{"compound": "Nb5Ta4", "space_group": "P-3m1", "method": "HSE", "remark": "doubtful: it includes the strain energy of another functional's geometry", "formation energy [eV per atom]": 0.0}
{"compound": "Mo2W3S7Se3", "space_group": "Cm", "system": "sheet, 1 monolayer", "method": "r²SCAN", "remark": "doubtful: it includes the strain energy of another functional's geometry", "formation energy [eV per atom]": -0.9}
{"compound": "Hf3Ir2RhAl3", "space_group": "P-62m", "method": "GGA-PBEsol", "formation energy [eV per atom]": -0.9}
{"compound": "Ta3NbRu12", "space_group": "Im-3m", "method": "HSE", "formation energy [eV per atom]": -0.2}
{"compound": "HfPt3La2Ge4", "space_group": "P-4m2", "method": "r²SCAN", "formation energy [eV per atom]": -1.0}
{"compound": "Ru3CoZr4Si4", "space_group": "P-1", "method": "SevenNet-l3i5 (machine-learned potential)", "remark": "doubtful: it relaxed to a cell whose proportions differ from the given one's by over 8%", "formation energy [eV per atom]": -0.8}
{"compound": "BiPd4P", "space_group": "Cm", "method": "r²SCAN", "formation energy [eV per atom]": -0.3}
{"compound": "Al3GaSb2As2", "space_group": "Amm2", "method": "GGA-PBEsol", "formation energy [eV per atom]": -0.2}
{"compound": "SnZn2Mg2SiO8", "space_group": "C2/m", "method": "SevenNet-0 (machine-learned potential)", "formation energy [eV per atom]": -2.1}
{"compound": "Y4ZnAl3", "space_group": "P4/mmm", "method": "GGA-PBEsol", "formation energy [eV per atom]": -0.4}
{"compound": "Ba3MgGe2", "space_group": "Ibam", "method": "GGA-PBEsol", "formation energy [eV per atom]": -0.5}
{"compound": "Al3In2P2As3", "space_group": "C2", "method": "HSE", "formation energy [eV per atom]": -0.5}
{"compound": "Nb3TiCN3", "space_group": "R3m", "method": "GGA-PBEsol", "formation energy [eV per atom]": -1.2}
{"compound": "Al2Ga5InAs8", "space_group": "C2", "method": "HSE", "formation energy [eV per atom]": -0.5}
{"compound": "Bi2InTe4", "space_group": "R-3m", "method": "r²SCAN+D3(BJ)", "formation energy [eV per atom]": -0.3}
{"compound": "CoRuMgSi", "space_group": "F-43m", "method": "vdW-DF-cx", "remark": "doubtful: it includes the strain energy of another functional's geometry", "formation energy [eV per atom]": -0.3}
{"compound": "Pt3RhLa2Si4", "space_group": "P-4m2", "method": "HSE", "formation energy [eV per atom]": -1.3}
{"compound": "Mg3Zr4", "space_group": "P63/m", "method": "r²SCAN+rVV10", "formation energy [eV per atom]": 0.0}
{"compound": "AlGa2InO6", "space_group": "C2/c", "method": "SevenNet-0 (machine-learned potential)", "formation energy [eV per atom]": -2.1}
{"compound": "BaPb2", "space_group": "Pnma", "method": "HSE", "formation energy [eV per atom]": -0.5}
{"compound": "AgNCO", "space_group": "P21/m", "system": "sheet, 1 monolayer", "method": "r²SCAN+D4", "remark": "doubtful: it includes the strain energy of another functional's geometry", "formation energy [eV per atom]": -0.2}
{"compound": "Pt4Ni4Ga", "space_group": "I4/mmm", "method": "HSE", "remark": "doubtful: it includes the strain energy of another functional's geometry", "formation energy [eV per atom]": -0.4}
{"compound": "Te4O6ClF3", "space_group": "P1", "method": "rev-vdW-DF2", "formation energy [eV per atom]": -1.4}
{"compound": "Zn3Ni6V2Ta", "space_group": "Cmmm", "method": "PET-OMat-S (machine-learned potential)", "formation energy [eV per atom]": -0.2}